{"formula": "amorphous iron-cobalt-boron (75 at.% Fe, 7 at.% Co and 18 at.% B)", "xc": "r2SCAN", "remark": "a learned potential made the glass", "density [g/cm³]": 7.452, "mean coordination": 12.31, "mean bond length [Å]": 2.482, "formation energy [eV/atom]": 0.029}